First-principles data

Compound & Symmetry & Method & Remark & Result \\
\hline
tetragonal CaYbNi2H4 & P4/mmm, tetragonal & DFT-r2SCAN & the magnetic order is undecided & largest atomic moment 0.11 μB; magnetisation 0.00 T; size of the spin polarisation at Fermi level 0.0 %; lead of parallel spins over the best other order 0.0 meV per magnetic atom \\
hexagonal Zr7Sn & P-6m2, hexagonal & DFT-r2SCAN & - & net magnetic moment 0.0 μB/atom \\
monoclinic InAlS3 & P2_1, monoclinic & HSE06+D3 & - & volume 23 Å³/atom \\
tetragonal ScZn2Ge & P4/mmm, tetragonal & r2SCAN with the coupling to phonons & - & Sommerfeld coefficient γ in r2SCAN 3.23 mJ/(mol K²) \\
La2Hg2Cd12Zn3 & R-3m & a learned potential, quasi-harmonic to first order, on a structure that the potential relaxed and DFT didn't & - & mean linear thermal expansion at 300 K by a learned potential 21.3 10⁻⁶/K; mean Grüneisen parameter at 300 K by a learned potential 2.35; thermal pressure coefficient at 300 K by a learned potential 4.52 MPa/K; thermal expansion along a at 300 K by a learned potential 22.4 10⁻⁶/K; thermal expansion along b at 300 K by a learned potential 22.4 10⁻⁶/K; thermal expansion along c at 300 K by a learned potential 18.9 10⁻⁶/K \\
RaRu2B2 & I4/mmm & DFT-r2SCAN & - & net magnetic moment 0.0 μB/atom \\
monoclinic RbTaMoO6 & Cc, monoclinic & r2SCAN, of the electrons alone, at long wavelengths & - & refractive index 2.079; birefringence 0.105 \\
cubic LaPtB & P2_13, cubic & DFT-r2SCAN & - & formation energy -0.8 eV/atom \\
hexagonal Hf4SbTe3 & P-6m2, hexagonal & rev-vdW-DF2 & - & density 10.81 g/cm³; states at Fermi level 0.425 per eV per atom \\
rhombohedral LaBiAl2O6 & R3, rhombohedral & DFT-HSE06 & - & volume 11 Å³/atom \\
MgCd(CO3)2 & P-1 & DFT-r2SCAN & - & net magnetic moment 0.0 μB/atom \\
orthorhombic Cu(AsF6)F & Imma, orthorhombic & DFT-r2SCAN & - & volume 14 Å³/atom \\